Simulation summary

DFT-r2SCAN gives the complex formed by an Y atom occupying an Al lattice site and a Ga atom occupying an Al lattice site in wurtzite AlN [P6_3mc] (charge 0) (remark: such values missed their lab check, which had only other elements) an initial-state Al 2p core-level binding-energy shift relative to the perfect crystal (single atom 3.9 Å from the defect center, lower value of the 2 inequivalent sites at that distance) of -0.05 eV, an Al 2p BE shift vs. defect-free bulk in the initial-state approximation (single atom 3.9 Å from the defect centre, higher-valued of 2 environments at this distance) of 0.05 eV, an Al 2p core-electron binding energy shift ΔCEBE referenced to defect-free bulk (initial-state model, mean of 4 atoms at a distance of 4.5 Å from the defect centre) of -0.05 eV, an initial-state Al 2p BE shift vs. pristine bulk (one atom, 5.6 Å from defect center) of -0.20 eV and an initial-state Al 2p BE shift vs. pristine bulk (one atom, 6.2 Å from defect center) of 0.26 eV.

DFT-r2SCAN predicts that the complex formed by the O vacancy and a La atom occupying an Al lattice site in α-Al2O3 [R-3c] (charge +2) (remark: such values missed their lab check, which had only other elements) has an initial-state Al 2p BE shift vs. pristine bulk (one atom, 2.0 Å from defect center) of 0.86 eV, an initial-state Al 2p BE shift vs. pristine bulk (one atom, 2.8 Å from defect center) of 0.57 eV, an initial-state Al 2p BE shift vs. pristine bulk (one atom, 3.4 Å from defect center) of 0.95 eV and an initial-state Al 2p BE shift vs. pristine bulk (one atom, 4.3 Å from defect center) of 0.74 eV.